First-principles data

When vacancy-ordered double perovskite Rb2HfCl6 (space group Fm-3m) is calculated with GGA-PBEsol, the frequency of the lowest Γ-point optical mode (negative values denote imaginary frequencies) is 13.40 cm^-1.